Simulation summary

According to HSE06, BiCuO3 (100) [Pnma, no. 62] (film thickness 9.9 Å) has a work function of 5.5 eV.
At the r2SCAN level, Si7C (100) [I-42m, no. 121] (film thickness 5.2 Å) shows a surface energy of 1.7 J/m2.
According to HSE06, a neutral B antisite on the Sb site (B_Sb) in B4PAs2Sb [R3m, no. 160] (32-atom supercell, referenced to the pure elements) (remark: doubtful: it includes the strain energy of another functional's geometry) has a formation energy of 1.7 eV.
At the HSE06 level, a (0001) film of Cu3YMg3 (roughly 9 angstroms thick, using the ordered phase's crystallographic axes, outermost magnesium atoms replaced by cadmium) shows a calculated band gap of 0.0 eV.
At the optPBE-vdW level, the (010) surface of CaMg2Rh [Pnma] (3.9 Å film) shows a calculated band gap of 0.0 eV.
According to mTASK, P substituting for O (site 4 of 10) in BaTa6O16 [Amm2] (1 in 32) has a net spin moment of the cell of 0.995 μB and a largest spin moment on one atom of 0.420 μB.
At the AM05 level, S substituting for Se (S_Se) (3-fold site) in GaMo4Se8 [I-4m2, no. 119] (1/16 substitution) (remark: doubtful: the cells may differ in a second way, such as a distortion that only some of them made, so their differences needn't come from the stated change) shows a density of states within about 0.4 eV of the Fermi level of 0.436 states/eV per atom, a spin polarisation near the Fermi level of -7.76 %, a net spin moment of the cell of 1.686 μB and a largest spin moment on one atom of 0.209 μB.
At the PET-OMAD-S (machine-learned potential) level, Ga2GeSe [I-42d, no. 122] shows a lowest optical phonon at the zone centre (negative if imaginary) of 62.26 cm⁻¹.
According to PBEsol+DMFT, HfTiV2Se8 [C2/m] has a largest lasting moment of a d shell in the paramagnet of 1.007 μB, a largest instantaneous moment of a d shell of 2.008 μB and a mass enhancement of the quasiparticles of 1.859.
According to r2SCAN+D3(BJ), MoLa2LiO6 [P2_1/c, no. 14] has a largest spin moment on one atom of 0.544 μB.
At the r2SCAN level, Ag substituting for Zn (Ag_Zn) in GaZnMg [P-6m2, no. 187] (1/12 substitution) shows a lattice constant a of 4.311 Å, a lattice constant c of 3.261 Å and a change in volume per atom of 0.513 %.
At the PBEsol level, Al substituting for Ni (Al_Ni) in NiRhLaP2 [Cmme, no. 67] (1/6 substitution) shows a substitution energy of 1.7 eV.
At the LDA level, CuCsFr3Br3 [Amm2, no. 38] (remark: doubtful: it includes the strain energy of another functional's geometry) shows an energy of mixing from Fr4CuBr3 and Cs4CuBr3 in the Cmmm structure of 1.396 meV/atom.
At the r2SCAN level, the (100) surface of Co2PtNi3Al6 [P2/m] (6.1 Å film) shows a surface energy of 2.0 J/m2.
According to HSE12+SOC, SbSeCl [R-3m, no. 166] has an electron effective mass of 0.27 m_e.
At the BEEF-vdW level, a neutral Si monovacancy (V_Si) in titanium monosilicide [Cmcm, no. 63] (supercell size: 24 atoms, chemical potential limit: Ti-rich) (remark: doubtful: it includes the strain energy of another functional's geometry) shows a formation energy of 1.2 eV.
At the PBEsol+DMFT level, a (101) film of Co2Sr3O4Cl2 (ca. 8 Å thick, outermost cobalt exchanged for manganese) shows a largest lasting moment of a d shell in the paramagnet of 4.764 μB and a largest instantaneous moment of a d shell of 4.788 μB.
At the PBEsol level, a neutral Sn self-interstitial (Sn_i) in CaB12Sn [Fm-3m, no. 225] (calculated in a cell of 56 atoms) shows a calculated gap between filled and empty levels of 0.000 eV.
At the HSE06 level, Zn substituting for vanadium (Zn_V) in zircon scandium orthovanadate (1/6 substitution) (remark: doubtful: it includes the strain energy of another functional's geometry) shows a substitution energy of 11.4 eV.
At the PBEsol level, a neutral S monovacancy (V_S) (site 3 of 3) in Zn3Cd3TeS3Se2 [Cm, no. 8] (36-atom supercell, referenced to the pure elements) (remark: doubtful: it relaxed to a cell whose proportions differ from the given one's by over 8%) shows a formation energy of 2.5 eV.
At the r2SCAN level, a neutral Ni antisite on the Ta site (Ni_Ta) in NiCo2Ta [P4/mmm, no. 123] (32-atom supercell, referenced to the pure elements) shows a formation energy of 1.7 eV.
At the PBEsol level, AgNa2Cl3 [Immm, no. 71] shows a formation energy of -1.4 eV/atom.
At the r2SCAN level, Sn3GaPt2Ca2 [Cm, no. 8] (remark: without LO-TO splitting) shows a highest zone-center phonon of 203 cm-1.
According to r2SCAN, a neutral As antisite on the P site (As_P) in ordered In0.75Ga0.25P0.5As0.5 [Fmm2, no. 42] (32-atom supercell, referenced to the pure elements) has a formation energy of 0.0 eV.
According to sX-LDA, a sheet of MoSeTe [P6_3mc, no. 186] (1-layer slab) has a calculated smallest direct gap of 1.512 eV.
According to PBEsol, ordered Sr2ZnSb0.5P1.5 [Cm, no. 8] has an energy of mixing from Sr2ZnSb2 and Sr2ZnP2 in the Ibam structure of 24.39 meV/atom.
At the PBEsol level, ordered Cs0.4Li0.6At (010) [C2/m, no. 12] (film thickness 4.8 Å) shows an ionization potential of 5.9 eV.
According to LDA, Hf2Pt2Se3Te5 [Cm] (remark: doubtful: it includes the strain energy of another functional's geometry) has a formation energy of -0.6 eV/atom.
According to HSE06, ordered Mg0.5Hg0.5S (010) [Pmc2_1, no. 26] (film thickness 14.0 Å) has an ionization potential of 6.8 eV.
At the HSE06 level, Sn2CdBeAs4 (100) [I-4, no. 82] (film thickness 11.6 Å) shows a calculated smallest direct gap of 1.209 eV.
According to HSE06, Ta substituting for vanadium (Ta_V) in VMoSe2Te2 [P3m1, no. 156] (1/4 substitution) (remark: doubtful: it includes the strain energy of another functional's geometry) has a substitution energy of -0.4 eV.
At the rev-vdW-DF2 level, Te substituting for Sc (Te_Sc) in thortveitite-type scandium pyrosilicate (1/8 substitution) shows a net spin moment of the cell of 0.999 μB and a largest spin moment on one atom of 0.448 μB.